Simulation summary

the first intermediate in the aqueous oxidation of the Ga-P bond of Ga(OH)2(H2O)-PH2 (a cluster model of GaP) by H2O2 with H3O⁺ (3 further explicit waters, etchant at 1 mol/L, its parts already together, multistep oxidation; at this point: with the bond whole and no new group other than water on the metal) was studied in ωB97M-V/SMD//B3LYP-D4, where its Wiberg bond order between the central Ga and the leaving P equals 0.67, its net atomic charge of the gallium centre from intrinsic atomic orbitals equals 1.18 e and its leaving P atom charge (IAO) equals 0.32 e.